Formula, Symmetry, Functional, Magnetic moment per atom [μB per atom]
Th₂IrPt₃Ge₄, #99, r²SCAN, 0.00